| Formula | System | Functional | Remark | Result |
|---|---|---|---|---|
| SiH2 adsorbate on the clean (0001) surface of ruthenium | coverage 0.99 per nm², intact | RPBE | partly dissociated, with a bond stretched by over 18%; at best metastable, as a reacted form is lower in r2SCAN+rVV10 | shortest bond from adsorbate Si to surface Ru 2.39 Å |
| SiF2I adsorbed on Ru/Si-terminated CsCl-type RuSi(110) | - | rev-vdW-DF2 | - | shortest bond from adsorbate Si to surface Ru 2.34 Å; shortest bond from adsorbate I to surface Ru 2.80 Å; F-Si bond length within the adsorbate 1.61 Å; Si-I bond length within the adsorbate 2.65 Å |